First-principles data

Formula & Space group & System & Method & Remark & Valence band maximum below the vacuum level [eV] \\
\hline
monoclinic SnPtS$_{3}$Se & Pm, No. 6 & free-standing 2D crystal, 2 monolayers & PBE+D3(BJ) & doubtful & 6.12 \\
In2SeS & Pmn21 & (100) surface, 8.1 Å film & DFT-LDA & - & 5.65 \\
(001) monoclinic Ta$_{2}$O$_{5}$ surface & C2/m, No. 12 & 6.9 Å thick & DFT (PBEsol) & - & 6.19 \\
KYF4 & R-3m & (11-20) surface, 8.1 Å film & DFT (PBEsol) & - & 7.65 \\
rutile HfO2 & P42/mnm & (001) surface, 8.0 Å film & HSE06@PBE & - & 6.44 \\
(100) monoclinic GeSiN$_{2}$O surface & P2$_{1}$, No. 4 & 19.2 Å thick & HSEsol & - & 7.74 \\
(010) alpha-PbF$_{2}$ surface & - & 3.9 Å thick & PBE0@PBE & - & 8.28 \\
(11$\bar{2}$0) rhombohedral Mg$_{2}$AsI surface & R3m, No. 160 & 11.0 Å thick & DFT (PBE) & - & 4.93 \\
(100) orthorhombic Al$_{3}$N$_{2}$As surface & Imm2, No. 44 & 8.2 Å thick & DFT (PBEsol) & - & 5.28 \\
orthorhombic In$_{2}$O$_{2}$ClBr & Pmm2, No. 25 & free-standing 2D crystal, 2 monolayers & PBE+D3 & doubtful & 7.46 \\
VF4 & - & sheet & PW91 & - & 7.36 \\
GeSc2SeTe3 & Imm2 & (010) surface, 8.7 Å film & DFT-LDA & - & 4.72 \\